Calculated properties

When Eu₂IBrF₂ (No. 11) is calculated with r2SCAN+rVV10, the net magnetization is 2.33 μ_B/atom.

When VTiMgO₄ (No. 91) is calculated with r2SCAN meta-GGA, the net magnetization is 0.00 μ_B/atom.

We ran r2SCAN meta-GGA on W₂BaNa₂O₈ (No. 148) and found that its net magnetization is 0.00 μ_B/atom.

We ran HSE06 hybrid DFT on Ru₂NiSr₃O₉ (No. 165) and found that its net magnetization is 0.00 μ_B/atom.

When Ni2O3 (R-3c) is calculated with DFT (PBE), the net magnetization is 0.00 μ_B/atom.

When GaMnKAs₂ (No. 119) is calculated with r2SCAN meta-GGA, the net magnetization is 0.00 μ_B/atom.

We ran r2SCAN meta-GGA on CoFe₃MgY (No. 160) and found that its net magnetization is 1.36 μ_B/atom.

We ran DFT (PBE) on K6Te5 (R-3) and found that its net magnetization is 0.00 μ_B/atom.

We ran DFT (PBE) on RhScTe (No. 62) and found that its net magnetization is 0.00 μ_B/atom.

When SnHfSr₂N₄ (No. 10) is calculated with HSE06 hybrid DFT, the net magnetization is 0.00 μ_B/atom.

We ran r2SCAN meta-GGA on KTl (R32) and found that its net magnetization is 0.00 μ_B/atom.

When WZnPb₂O₆ (No. 146) is calculated with r2SCAN meta-GGA, the net magnetization is 0.00 μ_B/atom.